Relaxed structures from a DFT study of F substituting for O at the (100) twin boundary in monoclinic HfO2

They can include metastable forms and reference structures, such as a clean host or a free molecule. Learned potentials proposed many of the starting structures, and made any amorphous part.

A periodic cell (FHf96O191, charge +1), relaxed in r2SCAN:
288
Lattice="10.3634 5.2949 0 0 10.5898 0 0 0 30.2967" pbc="T T T"
O 1.317 1.3 0.275
O 1.286 3.945 0.278
O 6.467 3.946 0.273
O 1.314 6.593 0.271
O 6.497 6.594 0.274
O 1.285 9.241 0.27
O 6.464 9.243 0.274
O 6.495 11.888 0.273
Hf 2.809 2.651 1.129
Hf 4.977 5.296 1.125
Hf 10.16 5.298 1.112
Hf 2.806 7.944 1.113
Hf 7.989 7.949 1.118
Hf 4.973 10.595 1.127
Hf 10.155 10.592 1.124
Hf 7.992 13.233 1.114
O 3.488 4.358 2.206
O 4.311 7.019 2.181
O 9.49 7.016 2.184
O 3.474 9.656 2.184
O 8.656 9.663 2.189
O 4.301 12.308 2.206
O 9.489 12.305 2.189
O 8.664 14.95 2.176
O 1.74 2.605 2.898
O 0.872 5.248 2.882
O 6.057 5.262 2.883
O 1.731 7.894 2.872
O 6.917 7.91 2.876
O 0.863 10.549 2.876
O 6.048 10.557 2.886
O 6.91 13.196 2.87
Hf 0.209 1.713 3.904
Hf 2.378 4.364 3.921
Hf 7.583 4.355 3.889
Hf 0.22 7.003 3.917
Hf 5.398 7.028 3.897
Hf 2.373 9.639 3.9
Hf 7.565 9.662 3.916
Hf 5.405 12.307 3.922
O 9.025 5.649 4.793
O 3.857 5.653 4.782
O 3.932 8.297 4.793
O 9.125 8.299 4.798
O 3.832 10.94 4.789
O 9.035 10.937 4.804
O 9.116 13.585 4.792
O 3.936 3.008 4.907
O 1.283 3.134 5.341
O 1.344 5.783 5.316
O 6.511 5.788 5.319
O 1.258 8.433 5.309
O 6.446 8.442 5.311
O 1.329 11.07 5.308
O 6.513 11.093 5.315
O 6.468 13.741 5.295
Hf 2.758 1.713 6.145
Hf 5.067 4.49 6.114
Hf 2.805 7.083 6.18
Hf 8.001 7.089 6.186
Hf 4.971 9.727 6.177
Hf 10.159 9.722 6.19
Hf 7.996 12.363 6.185
Hf 10.139 15.006 6.179
O 4.289 6.138 7.224
O 9.501 6.178 7.22
O 3.466 8.828 7.225
O 8.653 8.819 7.235
O 4.302 11.511 7.217
O 9.504 11.466 7.231
O 8.633 14.121 7.225
F 3.464 3.566 7.279
O 1.736 1.814 7.927
O 0.916 4.43 7.927
O 6.011 4.388 7.913
O 1.714 7.079 7.92
O 6.888 7.059 7.913
O 0.878 9.73 7.911
O 6.045 9.72 7.918
O 6.907 12.354 7.923
Hf 0.211 0.871 8.964
Hf 0.214 6.174 8.976
Hf 5.383 6.164 8.97
Hf 2.373 8.817 8.97
Hf 7.548 8.814 8.974
Hf 5.389 11.463 8.968
Hf 7.55 14.102 8.97
Hf 2.308 3.517 9.096
O 3.901 2.163 9.825
O 3.82 4.8 9.833
O 9.025 4.805 9.827
O 3.919 7.449 9.833
O 9.096 7.45 9.837
O 3.849 10.099 9.835
O 9.024 10.1 9.836
O 9.096 12.749 9.831
O 6.504 4.943 10.338
O 6.43 7.59 10.349
O 1.332 10.246 10.348
O 6.42 12.886 10.35
O 1.23 2.301 10.378
O 1.314 4.939 10.383
O 1.248 7.593 10.352
O 6.511 10.239 10.352
Hf 4.959 3.583 11.237
Hf 2.803 6.242 11.245
Hf 7.977 6.226 11.23
Hf 4.965 8.876 11.233
Hf 2.809 11.511 11.244
Hf 7.977 11.529 11.232
Hf 10.138 14.177 11.233
Hf 10.104 8.88 11.259
O 3.441 2.69 12.262
O 4.313 5.337 12.266
O 9.492 5.338 12.267
O 3.448 7.985 12.271
O 8.613 7.976 12.276
O 4.314 10.629 12.273
O 9.477 10.628 12.281
O 8.627 13.28 12.267
O 1.709 0.925 12.962
O 0.862 3.574 12.968
O 6.05 3.574 12.959
O 1.702 6.226 12.963
O 6.884 6.218 12.96
O 0.871 8.872 12.959
O 6.052 8.87 12.963
O 6.884 11.521 12.959
Hf 2.369 2.645 14.025
Hf 0.205 5.293 14.032
Hf 5.386 5.291 14.026
Hf 2.369 7.942 14.028
Hf 7.545 7.935 14.034
Hf 0.204 10.586 14.024
Hf 5.39 10.586 14.029
Hf 7.553 13.233 14.024
O 3.862 3.995 14.874
O 3.894 6.643 14.876
O 9.075 6.642 14.877
O 3.863 9.291 14.877
O 9.043 9.289 14.879
O 3.895 11.939 14.875
O 9.076 11.939 14.878
O 9.046 14.585 14.876
O 1.304 1.347 15.415
O 1.272 3.995 15.419
O 6.454 3.993 15.414
O 1.305 6.643 15.419
O 6.484 6.639 15.418
O 1.272 9.29 15.416
O 6.453 9.287 15.42
O 6.487 11.935 15.417
Hf 4.962 2.643 16.286
Hf 2.798 5.29 16.287
Hf 7.98 5.289 16.287
Hf 4.959 7.938 16.289
Hf 10.143 7.937 16.288
Hf 2.797 10.587 16.286
Hf 7.98 10.585 16.289
Hf 10.143 13.233 16.288
O 3.458 3.571 17.332
O 4.303 6.219 17.334
O 9.485 6.218 17.333
O 3.456 8.867 17.333
O 8.639 8.866 17.334
O 4.304 11.513 17.332
O 9.486 11.513 17.333
O 8.638 14.161 17.333
O 0.862 2.685 18.025
O 1.718 5.333 18.025
O 6.899 5.332 18.024
O 0.862 7.981 18.026
O 6.043 7.98 18.025
O 1.718 10.628 18.025
O 6.9 10.627 18.026
O 6.044 13.275 18.024
Hf 0.212 0.934 19.076
Hf 2.369 3.581 19.076
Hf 0.213 6.229 19.076
Hf 5.394 6.229 19.076
Hf 2.369 8.877 19.077
Hf 7.551 8.876 19.077
Hf 5.394 11.524 19.075
Hf 7.55 14.171 19.076
O 3.844 2.296 19.939
O 3.921 4.943 19.939
O 9.103 4.943 19.939
O 3.844 7.591 19.94
O 9.025 7.591 19.94
O 3.921 10.238 19.939
O 9.103 10.238 19.939
O 9.025 12.886 19.94
O 1.332 2.156 20.461
O 1.252 4.804 20.462
O 6.434 4.804 20.462
O 1.331 7.451 20.461
O 6.513 7.451 20.461
O 1.252 10.099 20.462
O 6.434 10.099 20.462
O 6.513 12.746 20.461
Hf 4.961 3.518 21.33
Hf 2.806 6.165 21.33
Hf 7.988 6.165 21.33
Hf 4.961 8.812 21.33
Hf 10.143 8.812 21.33
Hf 2.806 11.46 21.329
Hf 7.988 11.46 21.33
Hf 10.143 14.107 21.33
O 3.45 4.41 22.37
O 8.632 4.41 22.37
O 4.319 7.057 22.37
O 9.5 7.058 22.37
O 3.45 9.705 22.37
O 8.632 9.705 22.37
O 4.318 12.352 22.37
O 9.5 12.352 22.37
O 1.729 0.884 23.077
O 0.859 3.532 23.077
O 6.041 3.532 23.077
O 1.729 6.179 23.077
O 6.911 6.179 23.077
O 0.859 8.827 23.076
O 6.041 8.827 23.077
O 6.911 11.474 23.077
Hf 0.217 1.777 24.114
Hf 2.372 4.424 24.115
Hf 7.554 4.424 24.114
Hf 0.217 7.072 24.114
Hf 5.399 7.072 24.114
Hf 2.372 9.719 24.114
Hf 7.554 9.719 24.114
Hf 5.399 12.367 24.114
O 3.846 3.138 24.987
O 3.927 5.785 24.985
O 9.109 5.785 24.985
O 3.846 8.433 24.986
O 9.028 8.433 24.986
O 3.927 11.08 24.985
O 9.108 11.08 24.985
O 9.028 13.728 24.985
O 1.334 2.999 25.508
O 1.258 5.646 25.508
O 6.439 5.646 25.508
O 1.334 8.293 25.507
O 6.516 8.293 25.507
O 1.258 10.942 25.508
O 6.439 10.941 25.508
O 6.515 13.588 25.508
Hf 2.809 1.714 26.368
Hf 4.966 4.361 26.369
Hf 2.809 7.008 26.368
Hf 7.991 7.008 26.368
Hf 4.967 9.655 26.368
Hf 10.148 9.655 26.369
Hf 7.99 12.303 26.367
Hf 10.148 14.951 26.368
O 4.315 2.61 27.424
O 3.461 5.256 27.422
O 8.642 5.256 27.42
O 4.316 7.904 27.421
O 9.499 7.904 27.422
O 3.463 10.554 27.422
O 8.642 10.552 27.421
O 9.499 13.198 27.419
O 1.723 1.724 28.115
O 0.874 4.372 28.116
O 6.054 4.372 28.115
O 1.723 7.018 28.113
O 6.904 7.019 28.114
O 0.876 9.667 28.112
O 6.056 9.665 28.113
O 6.903 12.314 28.114
Hf 0.218 2.652 29.157
Hf 2.381 5.298 29.158
Hf 7.562 5.299 29.156
Hf 0.217 7.946 29.153
Hf 5.398 7.947 29.157
Hf 2.383 10.595 29.156
Hf 7.561 10.594 29.156
Hf 5.398 13.242 29.158
O 3.874 3.949 30.039
O 3.906 6.593 30.029
O 9.089 6.596 30.028
O 3.875 9.244 30.027
O 9.056 9.244 30.029
O 3.906 11.893 30.04
O 9.088 11.889 30.028
O 9.057 14.536 30.023

A periodic cell (FHf96O191, charge +1), relaxed in r2SCAN:
288
Lattice="10.3634 5.2949 0 0 10.5898 0 0 0 30.2967" pbc="T T T"
O 1.303 1.3 0.273
O 1.271 3.948 0.275
O 6.455 3.948 0.273
O 1.304 6.594 0.274
O 6.486 6.594 0.271
O 1.272 9.242 0.271
O 6.452 9.244 0.27
O 6.484 11.891 0.271
Hf 2.796 2.652 1.122
Hf 4.962 5.3 1.125
Hf 10.142 5.296 1.12
Hf 2.8 7.947 1.12
Hf 7.977 7.945 1.117
Hf 4.954 10.598 1.115
Hf 10.141 10.593 1.123
Hf 7.976 13.241 1.125
O 3.459 4.369 2.19
O 4.293 7.012 2.19
O 9.475 7.012 2.185
O 3.461 9.663 2.185
O 8.634 9.664 2.181
O 4.293 12.315 2.189
O 9.481 12.313 2.187
O 8.643 14.956 2.19
O 1.722 2.606 2.882
O 0.85 5.254 2.886
O 6.036 5.253 2.882
O 1.723 7.904 2.876
O 6.886 7.905 2.868
O 0.857 10.548 2.878
O 6.022 10.557 2.873
O 6.901 13.195 2.882
Hf 0.212 1.701 3.904
Hf 2.368 4.36 3.911
Hf 7.548 4.356 3.916
Hf 0.219 7.022 3.905
Hf 5.386 7.004 3.917
Hf 2.374 9.657 3.916
Hf 7.513 9.653 3.889
Hf 5.386 12.307 3.919
O 3.913 3 4.811
O 3.829 5.647 4.799
O 9.02 5.645 4.796
O 3.92 8.294 4.797
O 9.087 8.299 4.766
O 3.839 10.943 4.799
O 9.003 10.937 4.771
O 9.105 13.582 4.801
O 1.23 3.143 5.316
O 1.31 5.78 5.324
O 6.505 5.783 5.317
O 1.258 8.434 5.314
O 6.433 8.433 5.313
O 1.328 11.084 5.315
O 6.505 11.083 5.312
O 6.434 13.727 5.322
Hf 10.08 9.721 6.053
Hf 2.792 1.779 6.179
Hf 4.959 4.431 6.178
Hf 2.798 7.07 6.181
Hf 7.987 7.064 6.173
Hf 4.957 9.719 6.175
Hf 7.983 12.367 6.184
Hf 10.145 15.011 6.179
O 3.42 3.555 7.236
O 4.316 6.179 7.226
O 9.487 6.159 7.229
O 3.454 8.813 7.231
O 8.688 8.809 7.222
O 9.509 11.425 7.221
O 4.298 11.474 7.236
O 8.651 14.098 7.237
O 1.698 1.805 7.925
F 0.873 4.377 7.87
O 6.043 4.412 7.924
O 1.712 7.022 7.932
O 6.913 7.067 7.918
O 0.875 9.705 7.924
O 6.062 9.713 7.913
O 6.91 12.355 7.929
Hf 0.214 0.86 8.968
Hf 2.476 3.453 9.034
Hf 0.168 6.23 9.004
Hf 5.405 6.17 8.964
Hf 2.38 8.806 8.972
Hf 7.569 8.811 8.959
Hf 5.41 11.444 8.962
Hf 7.548 14.117 8.97
O 3.92 2.155 9.829
O 9.031 4.805 9.84
O 3.923 7.44 9.834
O 9.116 7.455 9.833
O 3.855 10.091 9.837
O 9.055 10.104 9.808
O 9.101 12.758 9.84
O 3.877 4.792 9.853
O 1.345 4.935 10.242
O 6.444 7.596 10.345
O 1.267 2.29 10.367
O 6.525 4.948 10.357
O 1.241 7.593 10.359
O 1.341 10.236 10.356
O 6.534 10.234 10.35
O 6.434 12.884 10.356
Hf 2.814 6.226 11.227
Hf 7.993 6.235 11.232
Hf 4.974 8.871 11.232
Hf 10.15 8.874 11.228
Hf 7.981 11.525 11.245
Hf 10.146 14.188 11.249
Hf 4.992 3.588 11.259
Hf 2.807 11.505 11.251
O 3.466 2.681 12.266
O 4.319 5.337 12.279
O 9.504 5.344 12.277
O 3.457 7.976 12.262
O 8.644 7.99 12.267
O 4.326 10.623 12.272
O 9.513 10.633 12.251
O 8.636 13.279 12.273
O 0.897 3.585 12.943
O 1.71 6.225 12.943
O 1.72 0.925 12.968
O 6.073 3.583 12.973
O 6.899 6.228 12.959
O 0.883 8.877 12.965
O 6.065 8.87 12.96
O 6.899 11.517 12.964
Hf 2.386 2.647 14.024
Hf 0.218 5.292 14.019
Hf 5.401 5.3 14.034
Hf 2.382 7.938 14.021
Hf 7.564 7.941 14.025
Hf 0.215 10.59 14.036
Hf 5.398 10.584 14.03
Hf 7.569 13.235 14.037
O 3.877 3.997 14.875
O 3.904 6.645 14.876
O 9.087 6.645 14.878
O 3.873 9.29 14.874
O 9.058 9.293 14.87
O 3.906 11.939 14.875
O 9.089 11.938 14.873
O 9.057 14.587 14.879
O 1.316 1.35 15.416
O 1.283 3.995 15.407
O 6.466 3.997 15.423
O 1.315 6.64 15.405
O 6.497 6.644 15.417
O 1.284 9.289 15.418
O 6.465 9.289 15.416
O 6.498 11.938 15.418
Hf 4.971 2.644 16.289
Hf 2.807 5.29 16.287
Hf 7.989 5.292 16.292
Hf 4.97 7.939 16.289
Hf 10.154 7.94 16.288
Hf 2.807 10.586 16.289
Hf 7.99 10.586 16.288
Hf 10.155 13.233 16.289
O 3.463 3.571 17.331
O 4.312 6.219 17.331
O 9.496 6.22 17.332
O 3.466 8.868 17.333
O 8.646 8.866 17.33
O 4.313 11.514 17.331
O 9.496 11.514 17.331
O 8.648 14.161 17.333
O 0.87 2.687 18.023
O 1.724 5.333 18.021
O 6.908 5.335 18.026
O 0.872 7.979 18.023
O 6.051 7.981 18.024
O 1.725 10.629 18.024
O 6.908 10.629 18.023
O 6.051 13.277 18.025
Hf 0.218 0.935 19.078
Hf 2.375 3.583 19.077
Hf 0.218 6.229 19.078
Hf 5.399 6.23 19.078
Hf 2.376 8.878 19.078
Hf 7.557 8.877 19.076
Hf 5.4 11.525 19.077
Hf 7.557 14.172 19.078
O 3.849 2.297 19.937
O 3.925 4.945 19.938
O 9.107 4.945 19.939
O 3.849 7.592 19.938
O 9.03 7.592 19.937
O 3.925 10.24 19.939
O 9.107 10.239 19.938
O 9.031 12.886 19.937
O 1.336 2.159 20.46
O 1.256 4.805 20.459
O 6.437 4.805 20.46
O 1.336 7.453 20.46
O 6.517 7.453 20.46
O 1.256 10.1 20.46
O 6.437 10.1 20.459
O 6.518 12.748 20.461
Hf 4.963 3.519 21.331
Hf 2.808 6.166 21.332
Hf 7.99 6.166 21.331
Hf 4.963 8.814 21.331
Hf 10.145 8.814 21.331
Hf 2.808 11.461 21.331
Hf 7.99 11.461 21.331
Hf 10.145 14.109 21.331
O 3.45 4.411 22.369
O 8.632 4.411 22.369
O 4.32 7.059 22.369
O 9.502 7.059 22.368
O 3.45 9.706 22.369
O 8.632 9.706 22.369
O 4.32 12.354 22.369
O 9.502 12.354 22.369
O 1.728 0.886 23.075
O 0.859 3.533 23.075
O 6.041 3.533 23.075
O 1.728 6.181 23.075
O 6.909 6.181 23.075
O 0.859 8.828 23.076
O 6.041 8.828 23.075
O 6.91 11.476 23.075
Hf 0.215 1.778 24.116
Hf 2.37 4.426 24.115
Hf 7.552 4.426 24.115
Hf 0.215 7.073 24.116
Hf 5.397 7.073 24.116
Hf 2.37 9.72 24.115
Hf 7.552 9.72 24.115
Hf 5.397 12.368 24.116
O 3.843 3.139 24.984
O 3.922 5.787 24.985
O 9.104 5.787 24.984
O 3.843 8.434 24.983
O 9.025 8.434 24.984
O 3.922 11.082 24.984
O 9.104 11.082 24.985
O 9.025 13.729 24.984
O 1.33 3 25.506
O 1.253 5.647 25.506
O 6.434 5.647 25.506
O 1.33 8.295 25.507
O 6.512 8.295 25.506
O 1.253 10.942 25.506
O 6.434 10.942 25.505
O 6.512 13.59 25.507
Hf 2.803 1.714 26.369
Hf 4.96 4.362 26.369
Hf 2.803 7.009 26.37
Hf 7.985 7.009 26.369
Hf 4.96 9.657 26.368
Hf 10.142 9.657 26.37
Hf 7.985 12.304 26.37
Hf 10.142 14.951 26.369
O 4.308 2.611 27.421
O 3.453 5.258 27.421
O 8.634 5.257 27.42
O 4.309 7.906 27.42
O 9.491 7.905 27.42
O 3.453 10.553 27.42
O 8.635 10.553 27.421
O 9.491 13.2 27.421
O 1.712 1.724 28.112
O 0.867 4.372 28.113
O 6.048 4.372 28.113
O 1.713 7.02 28.113
O 6.895 7.02 28.112
O 0.865 9.666 28.112
O 6.048 9.667 28.111
O 6.894 12.315 28.112
Hf 0.207 2.653 29.158
Hf 2.371 5.301 29.159
Hf 7.553 5.3 29.157
Hf 0.207 7.946 29.159
Hf 5.389 7.948 29.157
Hf 2.368 10.595 29.156
Hf 7.552 10.596 29.158
Hf 5.389 13.244 29.158
O 3.863 3.95 30.031
O 3.896 6.598 30.029
O 9.077 6.595 30.026
O 3.862 9.245 30.025
O 9.045 9.243 30.027
O 3.893 11.894 30.027
O 9.076 11.891 30.031
O 9.044 14.538 30.029

A periodic cell (FHf96O191, charge +1), relaxed in r2SCAN:
288
Lattice="10.3634 5.2949 0 0 10.5898 0 0 0 30.2967" pbc="T T T"
O 1.316 1.301 0.275
O 1.283 3.947 0.274
O 6.467 3.949 0.272
O 1.315 6.595 0.272
O 6.495 6.596 0.273
O 1.284 9.242 0.273
O 6.465 9.242 0.271
O 6.498 11.891 0.27
Hf 2.809 2.651 1.124
Hf 4.974 5.299 1.125
Hf 10.155 5.3 1.123
Hf 2.809 7.944 1.121
Hf 7.988 7.947 1.125
Hf 4.973 10.593 1.117
Hf 10.151 10.595 1.12
Hf 7.996 13.246 1.115
O 3.469 4.371 2.187
O 4.307 7.013 2.19
O 9.492 7.017 2.19
O 3.476 9.66 2.186
O 8.658 9.66 2.19
O 4.316 12.312 2.181
O 9.489 12.311 2.186
O 8.657 14.962 2.189
O 1.737 2.607 2.887
O 0.864 5.257 2.876
O 6.05 5.253 2.882
O 1.73 7.901 2.878
O 6.914 7.9 2.882
O 0.866 10.549 2.883
O 6.064 10.553 2.868
O 6.928 13.204 2.873
Hf 0.219 1.713 3.912
Hf 2.369 4.375 3.905
Hf 7.564 4.365 3.919
Hf 0.213 7.01 3.916
Hf 5.403 7.004 3.916
Hf 2.376 9.644 3.904
Hf 7.564 9.652 3.917
Hf 5.437 12.3 3.89
O 3.948 2.995 4.771
O 3.846 5.64 4.801
O 9.038 5.648 4.811
O 3.931 8.293 4.796
O 9.122 8.295 4.799
O 3.864 10.946 4.766
O 9.03 10.942 4.797
O 9.112 13.59 4.8
O 1.278 3.133 5.324
O 1.33 5.787 5.314
O 6.517 5.785 5.322
O 1.259 8.437 5.316
O 6.446 8.431 5.318
O 1.358 11.086 5.316
O 6.517 11.081 5.313
O 6.446 13.731 5.312
Hf 2.871 1.778 6.053
Hf 4.968 4.425 6.185
Hf 2.806 7.069 6.179
Hf 7.992 7.078 6.178
Hf 4.964 9.711 6.173
Hf 10.153 9.717 6.181
Hf 7.994 12.367 6.175
Hf 10.159 15.016 6.179
O 3.442 3.483 7.221
O 4.301 6.157 7.237
O 9.531 6.203 7.236
O 3.464 8.807 7.229
O 8.635 8.827 7.226
O 4.263 11.456 7.222
O 9.497 11.461 7.231
O 8.653 14.122 7.236
F 1.715 1.73 7.87
O 0.876 4.375 7.932
O 6.041 4.412 7.929
O 1.714 7.057 7.924
O 6.909 7.059 7.924
O 0.89 9.747 7.925
O 6.038 9.715 7.918
O 6.889 12.361 7.913
Hf 0.112 0.805 9.034
Hf 2.42 3.583 9.004
Hf 0.208 6.158 8.971
Hf 5.404 6.174 8.97
Hf 2.374 8.803 8.968
Hf 7.546 8.818 8.964
Hf 5.383 11.458 8.959
Hf 7.541 14.091 8.962
O 3.896 2.161 9.807
O 3.851 4.815 9.84
O 9.031 4.802 9.829
O 3.921 7.453 9.84
O 3.835 10.103 9.833
O 9.029 10.087 9.834
O 9.097 12.739 9.837
O 9.075 7.44 9.853
O 1.243 2.287 10.242
O 6.508 10.243 10.345
O 1.347 4.946 10.359
O 6.518 4.941 10.356
O 1.247 7.588 10.356
O 6.427 7.595 10.357
O 1.322 10.232 10.367
O 6.417 12.881 10.35
Hf 4.971 3.582 11.245
Hf 2.806 6.246 11.249
Hf 4.959 8.883 11.232
Hf 10.138 8.874 11.226
Hf 2.801 11.522 11.227
Hf 7.978 11.519 11.232
Hf 7.959 6.235 11.259
Hf 10.145 14.152 11.251
O 3.44 2.69 12.251
O 4.316 5.336 12.273
O 9.485 5.328 12.265
O 3.449 7.991 12.277
O 8.633 7.985 12.279
O 4.307 10.637 12.267
O 9.495 10.623 12.262
O 8.626 13.271 12.272
O 1.692 0.937 12.942
O 0.878 3.577 12.942
O 6.053 3.575 12.964
O 1.706 6.229 12.964
O 6.879 6.23 12.972
O 0.869 8.867 12.967
O 6.054 8.875 12.959
O 6.887 11.517 12.96
Hf 2.37 2.644 14.019
Hf 0.206 5.29 14.021
Hf 5.383 5.293 14.036
Hf 2.373 7.942 14.035
Hf 7.551 7.947 14.034
Hf 0.202 10.589 14.024
Hf 5.388 10.588 14.024
Hf 7.554 13.231 14.03
O 3.863 3.995 14.873
O 3.895 6.644 14.879
O 9.076 6.644 14.875
O 3.865 9.293 14.878
O 9.048 9.292 14.876
O 3.894 11.94 14.87
O 9.079 11.937 14.874
O 9.046 14.586 14.875
O 1.305 1.347 15.406
O 1.274 3.992 15.405
O 6.454 3.995 15.417
O 1.305 6.641 15.418
O 6.486 6.644 15.422
O 1.273 9.292 15.416
O 6.455 9.291 15.416
O 6.487 11.937 15.415
Hf 4.962 2.643 16.288
Hf 2.797 5.29 16.289
Hf 7.981 5.291 16.289
Hf 4.963 7.94 16.292
Hf 10.145 7.938 16.287
Hf 2.799 10.587 16.287
Hf 7.982 10.587 16.289
Hf 10.145 13.234 16.289
O 3.456 3.571 17.33
O 4.304 6.219 17.333
O 9.488 6.219 17.33
O 3.456 8.868 17.332
O 8.64 8.866 17.331
O 4.306 11.514 17.329
O 9.486 11.515 17.332
O 8.639 14.161 17.331
O 0.865 2.686 18.021
O 1.716 5.332 18.023
O 6.901 5.334 18.025
O 0.863 7.982 18.024
O 6.044 7.983 18.026
O 1.719 10.63 18.023
O 6.901 10.629 18.024
O 6.044 13.277 18.023
Hf 0.213 0.935 19.076
Hf 2.37 3.582 19.077
Hf 0.213 6.231 19.077
Hf 5.394 6.23 19.078
Hf 2.37 8.878 19.078
Hf 7.553 8.877 19.078
Hf 5.395 11.525 19.076
Hf 7.552 14.172 19.077
O 3.845 2.297 19.938
O 3.921 4.944 19.937
O 9.103 4.944 19.937
O 3.845 7.592 19.938
O 9.027 7.592 19.938
O 3.922 10.239 19.937
O 9.103 10.239 19.937
O 9.026 12.887 19.938
O 1.333 2.158 20.459
O 1.252 4.806 20.46
O 6.434 4.805 20.46
O 1.333 7.453 20.459
O 6.515 7.452 20.46
O 1.252 10.101 20.46
O 6.434 10.1 20.46
O 6.514 12.747 20.459
Hf 4.961 3.519 21.331
Hf 2.806 6.166 21.331
Hf 7.988 6.166 21.331
Hf 4.962 8.814 21.331
Hf 10.143 8.814 21.331
Hf 2.807 11.461 21.331
Hf 7.988 11.461 21.331
Hf 10.143 14.109 21.331
O 3.45 4.411 22.369
O 8.631 4.411 22.369
O 4.32 7.058 22.369
O 9.501 7.058 22.369
O 3.45 9.706 22.368
O 8.632 9.706 22.369
O 4.319 12.353 22.369
O 9.501 12.353 22.369
O 1.728 0.885 23.075
O 0.86 3.533 23.075
O 6.042 3.533 23.075
O 1.729 6.18 23.076
O 6.91 6.18 23.075
O 0.86 8.828 23.075
O 6.042 8.828 23.075
O 6.91 11.475 23.075
Hf 0.217 1.778 24.115
Hf 2.373 4.425 24.116
Hf 7.554 4.425 24.115
Hf 0.217 7.073 24.115
Hf 5.399 7.073 24.115
Hf 2.373 9.72 24.115
Hf 7.554 9.72 24.116
Hf 5.399 12.368 24.115
O 3.847 3.139 24.985
O 3.926 5.786 24.984
O 9.108 5.786 24.984
O 3.847 8.434 24.984
O 9.029 8.434 24.985
O 3.926 11.081 24.984
O 9.108 11.081 24.983
O 9.028 13.729 24.984
O 1.335 3 25.506
O 1.257 5.647 25.507
O 6.439 5.648 25.507
O 1.335 8.295 25.506
O 6.516 8.295 25.506
O 1.257 10.943 25.506
O 6.439 10.943 25.506
O 6.516 13.59 25.505
Hf 2.809 1.714 26.37
Hf 4.966 4.362 26.37
Hf 2.809 7.009 26.369
Hf 7.991 7.01 26.369
Hf 4.965 9.657 26.369
Hf 10.148 9.656 26.37
Hf 7.991 12.305 26.369
Hf 10.147 14.952 26.369
O 4.316 2.61 27.421
O 3.46 5.258 27.421
O 8.642 5.259 27.421
O 4.316 7.905 27.42
O 9.498 7.906 27.421
O 3.46 10.553 27.42
O 8.642 10.553 27.42
O 9.498 13.2 27.42
O 1.72 1.724 28.113
O 0.874 4.372 28.114
O 6.056 4.373 28.113
O 1.722 7.019 28.113
O 6.903 7.02 28.113
O 0.875 9.667 28.112
O 6.056 9.667 28.112
O 6.902 12.315 28.111
Hf 0.216 2.653 29.159
Hf 2.38 5.299 29.159
Hf 7.561 5.302 29.158
Hf 0.219 7.948 29.156
Hf 5.398 7.947 29.157
Hf 2.38 10.595 29.159
Hf 7.561 10.595 29.157
Hf 5.399 13.243 29.158
O 3.874 3.948 30.031
O 3.906 6.596 30.03
O 9.087 6.598 30.032
O 3.873 9.243 30.027
O 9.054 9.246 30.029
O 3.906 11.89 30.027
O 9.089 11.893 30.026
O 9.058 14.542 30.027
